Compound; Symmetry; Case; Functional; Shortest hydrogen-titanium distance [Å]; Shortest hydrogen-nitrogen distance [Å]; Distance from H to the nearest ideal N lattice site [Å]
TiN; Fm-3m; interstitial H, most stable site, H next to 4 Ti and 4 N; r²SCAN; 1.80; 1.96; 1.84